DFT results

the reaction Ir(MeCp)(cod)* + H* → Ir(cod)* + MeCpH* on Ir(211), MeCpH: 1-methylcyclopentadiene, cod: 1,5-cyclooctadiene; rev-vdW-DF2 (remark: a much lower path may exist); dTS(Ir-C), breaking bond: 2.27 Å; C···H distance in the TS geometry (bond making): 1.32 Å; imaginary frequency of the transition state (magnitude, rigid slab): 505 cm^-1; net Bader charge on the adsorbate in the activated complex: 0.13 e; zero-point energy contribution to the forward activation barrier: -0.05 eV
surface reaction Ir(CH2CHCH2)(CO)2_ads → Ir(CH2CHCH2)(CO)_ads + CO_ads at the Al/Ir-terminated (110) surface of IrAl; rev-vdW-DF2; dTS(Ir-C), breaking bond: 2.84 Å; imaginary frequency of the transition state (magnitude, rigid slab): 41 cm^-1; net Bader charge on the adsorbate in the activated complex: -0.74 e; zero-point energy contribution to the forward activation barrier: -0.01 eV